Simulation summary

compound, functional, remark, result
amorphous SiN0.52O1.22/4H-SiC insulator-semiconductor interface, r2SCAN with hybrid band edges, a learned potential made the glass; this method failed a lab check: barrier for electrons, ΔEc (barrier for electrons) 2.46 eV
Rh(001) on a SnO2-terminated BaSnO3(001) substrate, r2SCAN+rVV10 with HSE06 band edges, -, n-SBH 0.533 eV